DFT results

orthorhombic CrHPO3·2H2O (P212121, no. 19); r2SCAN+U and HSE06; highest polar longitudinal optical phonon frequency 3643 1/cm